DFT results

r2SCAN+U run on Na2CeYF8 in I-4m2 finished: electrons per atom (filled shells, F 2p) = 5.6, band centre from the valence band top (filled shells, F 2p) = -5.64 eV
r2SCAN run on V3MnPd12 intermetallic in No. 123 finished: electrons per atom (filled shells, V 3d) = 3.6, band centre from the Fermi level (filled shells, V 3d) = -2.01 eV, electrons per atom (filled shells, Mn 3d) = 5.4, band centre from the Fermi level (filled shells, Mn 3d) = -3.05 eV, electrons per atom (filled shells, Pd 4d) = 9.3, band centre from the Fermi level (filled shells, Pd 4d) = -3.02 eV
r2SCAN run on lanthanum copper phosphide LaCu6P2 in No. 123 finished: electrons per atom (filled shells, P 3p) = 4.0, band centre from the Fermi level (filled shells, P 3p) = -3.94 eV
r2SCAN+rVV10 run on Rb2SiSe2S in No. 12 finished: electrons per atom (filled shells, Rb 4p) = 6.0, band centre from the valence band top (filled shells, Rb 4p) = -10.21 eV, electrons per atom (filled shells, Si 3p) = 2.2, electrons per atom (filled shells, Se 4p) = 4.9, band centre from the valence band top (filled shells, Se 4p) = -1.14 eV, electrons per atom (filled shells, S 3p) = 4.7